Computed values

We ran r2SCAN+DMFT at 1000 K with no U on the anions, paramagnetic, from the conductivity under 0.5 eV on AlVO₃ (R-3, no. 148) (double counting: following, kelvin: 1000, wavelength: 633) and found that its plasma energy ħω_p from σ_1(ω) below 0.5 eV in dynamical mean-field theory is 1.35 eV.